First-principles data

Sc5Ga2N7 in R-3m, #166, +0.5% biaxial strain parallel to (0001) | GGA-PBE | m_e*: 0.39 m_e
HgAl2S4 in I-4, at 2 GPa | GGA-PBEsol | m_e*: 0.25 m_e
Al4P2AsSb in Cm, #8, uniaxially strained by -1.5% along [010] | PBE+D3 (remark: doubtful) | m_e*: 0.33 m_e
Be3HgS2Te2 in R3m, #160 | vdW-DF-cx | m_e*: 0.21 m_e